Computed values

hybrid DFT (HSE06) predicts that AgIn2AsS2 (I-4m2) has a computed smallest direct band-gap energy E<sub>g</sub>,dir of 0.78 eV and a computed electronic band gap E<sub>g</sub> with SOC included of 0.74 eV.
hybrid DFT (HSE06) gives ordered Hf<sub>0.5</sub>Ti<sub>0.5</sub>O<sub>2</sub> (Cmmm) a computed smallest direct band-gap energy E<sub>g</sub>,dir of 3.88 eV.
r²SCAN+U gives MgFe<sub>2</sub>O(PO<sub>4</sub>)<sub>2</sub> (Pnma) a computed smallest direct band-gap energy E<sub>g</sub>,dir of 2.33 eV.
hybrid DFT (HSE06) gives MgGa<sub>2</sub>SnN<sub>4</sub> (I-42m) a computed smallest direct band-gap energy E<sub>g</sub>,dir of 2.44 eV, a mass density of 5.61 g/cm3 and a signed distance to the hull of all other phases (positive above) of 46 meV per atom.